Calculated properties

Task: estimate the r2SCAN+rVV10 result for C18H32Cl2N2O4 (P-1).
Answer: electrons per atom (filled shells, C 2p) 2.8, band centre from the valence band top (filled shells, C 2p) -5.54 eV, electrons per atom (filled shells, H 1s) 0.7, band centre from the valence band top (filled shells, H 1s) -5.64 eV, electrons per atom (filled shells, O 2p) 4.6 and band centre from the valence band top (filled shells, O 2p) -3.68 eV

Q: What does r2SCAN+rVV10 give for cubic Fr2PbCl6 (Fm-3m, No. 225)?
A: The nearest neighbours (Pb–Cl) is 2.55 Å and the nearest neighbours (Fr–Cl) is 3.71 Å.

Task: estimate the DFT-r2SCAN result for hexagonal Ti3Se3S (P63/m, No. 176).
Answer: reflectance (450 nm) 28 %, reflectance (550 nm) 37 %, reflectance (633 nm) 34 % and reflectance (650 nm) 35 %

Q: What does r2SCAN+rVV10 give for triclinic C12H12Cu3N8 (P-1, No. 2)?
A: The electrons per atom (filled shells, Cu 3d) is 9.5, the band centre from the valence band top (filled shells, Cu 3d) is -1.81 eV, the electrons per atom (filled shells, C 2p) is 2.7, the band centre from the valence band top (filled shells, C 2p) is -5.75 eV, the electrons per atom (filled shells, N 2p) is 3.7 and the band centre from the valence band top (filled shells, N 2p) is -5.52 eV.

Q: What does DFT-r2SCAN give for cubic ZrPdZnIn (F-43m, No. 216)?
A: The nearest neighbours (Pd–In) is 2.85 Å, the nearest neighbours (Zr–Pd) is 2.85 Å and the nearest neighbours (Zr–Zn) is 2.85 Å.

Task: estimate the DFT-HSE06 result for monoclinic nitronium tetranitratoaurate (P21/c, No. 14).
Answer: calculated band gap 3.77 eV

Task: estimate the r2SCAN+rVV10 result for hexagonal BaSrCu2 (P63mc, No. 186).
Answer: states at the Fermi level 0.46 per eV per atom

Q: What does DFT-r2SCAN give for orthorhombic BiAlO4 (Cmmm, No. 65)?
A: The nearest neighbours (Al–O) is 1.89 Å and the nearest neighbours (Bi–O) is 2.06 Å.